DFT results

| Crystal | Theory | Remark | Result |
|---|---|---|---|
| Pm-3m Sc3InN(111) on I4/mcm CoSn2(100) | r2SCAN+rVV10 | - | work of separation 1.99 J m-2; closest atomic contact across the interface 2.85 Å; work function of Sc3InN minus that of CoSn2 -0.40 eV |
| C(110) (diamond structure) covered by Cu3Au(111) | r2SCAN+rVV10 | this method failed its lab check | work of separation 2.69 J m-2; interfacial work of adhesion (bounded above by 2γ of the metal) 2.69 J m-2 |
| hexagonal TaB2(10-11)/cubic RbCl(100) junction | r2SCAN+rVV10 | this method failed a lab check: work of separation | work of separation 0.35 J m-2 |
| Ti-terminated Ti3SiC2(0001) (312 MAX type) covered by Cr(110) | r2SCAN+rVV10 | this method failed its lab check | work of separation 4.01 J m-2; interfacial work of adhesion (bounded above by 2γ of the metal) 4.01 J m-2 |
| orthorhombic YSi(001)/hexagonal BeO(10-10) junction | r2SCAN+rVV10 | this method failed a lab check: work of separation | work of separation 0.91 J m-2 |
| monoclinic ScTaO4(11-1)/monoclinic K2PaF7(001) junction | r2SCAN+rVV10 | - | work of separation 1.23 J m-2; closest atomic contact across the interface 2.02 Å; interface dipole potential step ΔV -0.11 eV |
| cubic ZrRh3(100)/trigonal SrZn2P2(10-11) junction | r2SCAN+rVV10 | this method failed a lab check: work of separation | work of separation 3.23 J m-2 |
| tetragonal MgF2(101)/wurtzite-derived Mg2PN3(100) junction | r2SCAN+rVV10 | - | work of separation 1.80 J m-2; closest atomic contact across the interface 1.93 Å; interface dipole potential step ΔV 1.51 eV |
| monoclinic Y2SiO5(11-1)/rhombohedral CaMgC2O6(10-14) junction | r2SCAN+rVV10 | - | work of separation 1.08 J m-2; closest atomic contact across the interface 2.04 Å; interface dipole potential step ΔV -0.30 eV |
| monoclinic LaTaO4(001)/trigonal BaMg2Sb2(10-11) junction | r2SCAN+rVV10 | - | work of separation 0.90 J m-2; closest atomic contact across the interface 1.94 Å; interface dipole potential step ΔV -1.15 eV |
| B2O3(01−11) (trigonal boria type) covered by Zn(0001) | r2SCAN+rVV10 | this method failed a lab check: a work of adhesion's change between two substrates | work of separation 0.29 J m-2; interfacial work of adhesion (bounded above by 2γ of the metal) 0.29 J m-2; wetting angle 119 ° |
| tetragonal SrWO4(101)/rhombohedral InSe(0001) junction | r2SCAN+rVV10 | - | work of separation 0.30 J m-2; closest atomic contact across the interface 3.11 Å; interface dipole potential step ΔV -0.28 eV |
| Y2O3(110) (bixbyite type) covered by CuPd(110) | r2SCAN+rVV10 | this method failed a lab check: a work of adhesion's change between two substrates | work of separation 1.30 J m-2; interfacial work of adhesion (bounded above by 2γ of the metal) 1.30 J m-2; wetting angle 109 ° |
| tetragonal TaTe4(100)/hexagonal CdS(11-20) junction | r2SCAN+rVV10 | this method failed a lab check: work of separation | work of separation 0.42 J m-2 |
| MoSi2-type TaNi2(001)/rutile IrO2(110) junction | r2SCAN+rVV10 | - | work of separation 4.01 J m-2; closest atomic contact across the interface 2.00 Å; work function of TaNi2 minus that of IrO2 -0.81 eV |
| I-42d MgGeP2(001) on F-43m BN(100) | r2SCAN+rVV10 | - | work of separation 2.41 J m-2; closest atomic contact across the interface 1.79 Å; interface dipole potential step ΔV -2.70 eV |